* Zn3Mg2O5 (space group R3m, no. 160): DFT (PBEsol) volume 12 Å³ per atom